First-principles data

According to r2SCAN, diffusion of Al-site In via Al vacancies in zinc-blende AlAs (path: the lowest for long-range travel, charge -3) (remark: a rival form or path lies close; not checked against measurements) has a lowest principal value of the saddle's elastic dipole less the ground state's orientation average (positive if it expands the crystal) of -6.4 eV, a middle principal value of the saddle's elastic dipole less the ground state's orientation average (positive if it expands the crystal) of -2.0 eV and a highest principal value of the saddle's elastic dipole less the ground state's orientation average (positive if it expands the crystal) of 3.5 eV.